Calculated properties

Compound & Space group & System & Method & Remark & Result \\
\hline
TaSn$_4$S$_5$Se$_5$ & Cm & nanosheet, 1 layer & rVV10 & doubtful & work function Φ 5.6 eV \\
HfTi$_2$Te$_6$ & P-31m & - & r2SCAN-L & - & calculated energy band gap 0.0 eV \\
InSe$_3$ & P1 & bismuth at the selenium position (site 6 of 6), 2.78% Bi & SCAN0 & - & calculated largest spacing between adjacent energy levels near the Fermi level 1.854 eV; calculated energy separation between the highest filled and lowest empty states 1.854 eV; total magnetic moment per cell 1 Bohr magnetons; highest spin magnetic moment among all atomic sites 0.378 Bohr magnetons \\
Ca$_2$BiSbO$_7$ & Imma & - & HSE06 & - & E$_{form}$ -1.9 eV per atom \\
La$_2$PtAl$_3$ & R-3m & zinc at the aluminum position, 1 in 12 & r²SCAN & - & unit cell dimension a 5.646 Å; unit cell dimension c 13.73 Å; average distance from the dopant site to its 6 nearest neighbors 2.830 Å; ΔV$_{atom}$/V$_{atom}$ -0.407 % \\
SiSbS3 & R-3 & - & HSEsol & - & calculated energy band gap 1.3 eV \\
La$_6$IrTe$_2$ & P31m & - & optB88-vdW & - & DOS near E$_F$ (about ±0.4 eV) 1.102 states/eV per atom \\
CaFeIrP2 & I-4m2 & (100) surface, 5.8 Å film & r²SCAN & - & DOS near E$_F$ (about ±0.2 eV) 0.575 states/eV per atom \\
Y$_3$AlSe$_2$ & - & (001) thin film, about 13 Å thick (on the ordered crystal's own axes), with Lu for the outermost Y & optPBE-vdW & - & work function Φ 3.3 eV \\
HfTa$_2$Se$_6$ & C2/m & nanosheet, 2 layers & TM & - & DOS near E$_F$ (about ±0.2 eV) 0.506 states/eV per atom \\
Sc$_4$RuCo & I422 & - & r²SCAN & - & unit cell dimension a 6.311 Å; unit cell dimension c 5.774 Å; crystal density 4.907 g/cm^3; mean NN distance 2.732 Å; minimum interatomic distance 2.732 Å \\
Ti$_5$In & Amm2 & (010) slab, 4.4 Å film & r2SCAN+D3(BJ) & - & DOS near E$_F$ (about ±0.2 eV) 1.341 states/eV per atom \\
MgBeSi$_2$As$_4$ & I-4 & gallium at the silicon position (site 2 of 2), 1 in 10 & r2SCAN+D3(BJ) & - & ΔE$_{sub}$ 0.2 eV \\
MoTe2 & - & Al substituting for Mo in a sheet, 25% Al & optB86b-vdW & doubtful & work function Φ 4.8 eV \\
γ-titanium aluminide & - & rhodium at the titanium position, 1 in 16 & SG4 & - & DOS near E$_F$ (about ±0.4 eV) 0.897 states/eV per atom \\
ZrNiCuAl & F-43m & (110) slab, 4.3 Å film & HSE12s & - & calculated energy band gap 0.3 eV \\